Simulation summary

According to RS-DDH, Li$_{2}$RbSeCl (I4mm) has a computed direct band gap of 4.998 eV.
At the r²SCAN level, HgLi$_{2}$GeS$_{2}$Se$_{2}$ (C2) shows a computed band gap E$_{g}$ of 1.71 eV.
At the GGA-PBEsol level, Zn$_{3}$PdPt$_{2}$Zr$_{3}$ (P-62m) shows a bulk elastic modulus of 153 GPa.
At the r²SCAN level, Al$_{2}$Ga$_{3}$TlSb$_{6}$ (P3m1) shows an enthalpy of formation of -0.16 eV per atom.